First-principles data

1. tetragonal Fe₂PtNi (No. 123): DFT-LDA net spin moment 1.58 Bohr magnetons per atom
2. WSTe, two-dimensional crystal: r2SCAN meta-GGA (remark: doubtful) VBM depth below vacuum 4.47 eV